Calculated properties

D022 Al3V, (101) slab, half a plane of Al termination above Al and V
functional: DFT-r2SCAN
displacement of surface aluminum atoms away from the middle of the slab: -0.12 Å

PaHSe2 (R3m)
functional: r2SCAN+rVV10
monolayer electron affinity χ: 5.24 eV
layer thickness between outermost atomic planes: 3.54 Å
single-layer strain on separation from the parent crystal: 0.0 %
basal spacing of the crystal: 6.64 Å
closest interlayer contact distance: 3.82 Å

Ca5FP3 (P63/mcm), (10-10) slab, P termination above Ca, from the bulk band edges
functional: DFT-HSE06
conduction band minimum below the vacuum level: 2.8 eV

AsKLi2Se4 (I-42m), As-on-Li antisite (AsLi)
functional: DFT-HSE06
remark: further charges may be stable
(2+/+) thermodynamic transition level above the valence band edge: 0.86 eV
(2+/+) thermodynamic transition level below the conduction band edge: 0.93 eV
(+/0) thermodynamic transition level above the valence band edge: 1.16 eV
(+/0) thermodynamic transition level below the conduction band edge: 0.63 eV

Nb2Pt3 (Immm), (011) surface, ending in half a plane of Pt over Pt and Nb
functional: DFT-r2SCAN
mean of the two principal surface stresses (tension positive): 2.9 N/m

Ba3CaIr2O9 (C2/c), (130) slab, 3 O termination above Ba3CaIr2O3
functional: DFT-r2SCAN
mean of the two principal surface stresses (tension positive): 0.1 N/m

ZrCuSiAs-type AsLaOZn, (101) slab, La termination above ZnO, from the bulk band edges
functional: DFT-HSE06
VBM depth below vacuum: 3.0 eV

4H-CSi, F-on-C substitution complexed with a N-on-C substitution (FC–NC)
functional: DFT-r2SCAN
remark: F_C–N_C(+4) may not be converged
(4+/2+) thermodynamic transition level above the valence band edge: 0.26 eV

CaCu5-type LaCu5 (P6/mmm), (10-11) surface, ending in Cu over LaCu2
functional: DFT-r2SCAN
electron work function: 3.5 eV

wollastonite-2M (CaO3Si), O monovacancy (VO), site 4e at 0.24 0.63 0.01
functional: r2SCAN with HSE06 band edges
no-phonon line energy for hole trapping by the defect in charge state -1: 6.50 eV
relaxation energy E_rel (hole capture, initial charge -1): 1.04 eV
average vibrational quantum for hole capture by a center of charge -1: 69 meV
lower bound on the HR factor for hole capture at charge -1: 15.0
classical activation barrier to radiationless hole capture at a centre of charge -1: 7.19 eV
emission maximum assuming radiative hole capture by a center of charge -1: 5.46 eV

B6Co20V3 (Fm-3m), (100) slab, B termination above 4 Co
functional: DFT-r2SCAN
electron work function: 4.9 eV

α-Al2O3 (R-3c), Zn-on-Al substitution complexed with an interstitial H atom (Zn_Al–H_i)
functional: DFT-HSE06
total magnetic moment in charge state +2: 2 μ_B
total magnetic moment in charge state +1: 1 μ_B
total magnetic moment in charge state 0: 0 μ_B
total magnetic moment in charge state -2: 0 μ_B